Q: What does HSE give for Re on Zn's site in wurtzite ZnO in P63mc (net spin 2 μB at charge +3 and 3 μB at charge +2) (remark: such energies were too low in their lab check)?
A: The vertical photoionization energy (electron release from charge +2) is 1.88 eV and the vertical emission energy if radiative (hole capture at charge +2) is 0.66 eV.

Task: estimate the LAK on r2SCAN geometries result for an H atom (neighbours Zn at 1.74 Å (which has 3 O), Zn at 1.80 Å (3 O), Ga at 2.15 Å (3 O); nearest O at 2.55 and 2.60 Å) at an O vacancy holding one H (charge 0; as H on metal; the missing O was bonded to 1 Ga and 2 Zn; nearest metals Ga at 1.6 Å, Zn at 1.9 Å, Zn at 1.9 Å, Zn at 2.9 Å and Ga at 3.2 Å) in amorphous Ga-Zn oxide (Ga:Zn = 1:5) (remark: a learned potential made the glass; it may ionize in a larger cell; this form is never the stable one in HSE06).
Answer: net s spin on the atom (in its PAW sphere) 0.052 electrons

Task: estimate the HSE06 on r2SCAN geometries result for AlP (F-43m) with Mg replacing 3.12% of the Al atoms (7.6×10²⁰ cm⁻³) (periodic dopants in charge state q = 0, undoped lattice parameters from r2SCAN, w/o SOC) (remark: not checked against measurements).
Answer: band velocity relative to the undoped band's (corrected for the array's band folding, at the Fermi surface) 0.94, spectral weight kept by the unfolded band (at the Fermi surface) 80 %, share of the band on Mg (at the Fermi surface) 1.3 % and share of the band on the replaced atom before doping (at the Fermi surface) 0.5 %

Q: What does r2SCAN molecular dynamics give for the recoil ejection of O from the surface of bare bixbyite Y2O3(111) (kicked atom O, the highest in the slab, with 3 O-Y bonds to the surface, launched at 25° to the outward surface normal, azimuth random among open directions, cell area 1.94 nm², 0 K) (remark: not checked against measurements; a weaker kick sends it skimming sideways, and might free it in the end; from the kinematics of one elastic head-on hit from behind, so not a sputtering threshold)?
A: The minimum He ion energy to give the threshold recoil is 19.0 eV, the minimum Ne ion energy to give the threshold recoil is 12.4 eV, the minimum Ar ion energy to give the threshold recoil is 14.9 eV, the minimum Kr ion energy to give the threshold recoil is 22.6 eV, the minimum Xe ion energy to give the threshold recoil is 31.5 eV and the minimum electron energy to give the threshold recoil is 82.3 keV.

Q: What does r2SCAN+rVV10 give for a free-standing (-111) film of 6 cation layers cut from monoclinic (P21/c) HfO2 (2×1 cell, bare, doped with 2 La for Hf and 1 O vacancy per 87 Å² cell, dopants in the second cation layer) (remark: this method missed its lab check)?
A: The segregation energy from the film's middle (negative if favorable) is -0.131 eV per La.

Task: estimate the r²SCAN result for nitrogen vacancy near the Si<sub>3</sub>N<sub>4</sub>/Si(111) interface (d = 1.2 Å from interface 1 into a-Si<sub>3</sub>N<sub>4</sub>, local coordination 3 × Si) (remark: one site in one model; one charge is only metastable; the defect moves or rebonds away from this site; the same calculation in HSE06 missed its lab check).
Answer: transition level above valence band of Si (+1/0) 1.29 eV

Q: What does r2SCAN+rVV10 give for the reaction Si-O + HCl → Si-Cl + H-O of one molecule with one Si-O bond in low-density SiO<sub>2</sub> glass (encounter complex before reaction at one typical 1.62 Å bond, first shell of attacked Si: 4 O, of departing O: 2 Si, angle at O 129°) (remark: the glass is a bond-switching model)?
A: The distance from the attacked Si to the leaving O is 1.63 Å, the distance from the attacked Si to the molecule's Cl is 3.87 Å, the distance from the molecule's Cl to the transferred H is 1.28 Å and the distance from the leaving O to the transferred H is 2.28 Å.

Q: What does rev-vdW-DF2 give for the Zn(C<sub>2</sub>H<sub>5</sub>)<sub>2</sub> adsorbate on Pt(111) (remark: some starts fell apart, so it may be short-lived)?
A: The zero-point energy change on adsorption is -0.02 eV, the net Bader charge on the adsorbate is 0.53 e, the work function change on adsorption (one adsorbate per 1.29 nm²) is -0.89 eV and the highest harmonic wavenumber of the adsorbate is 3046 cm-1.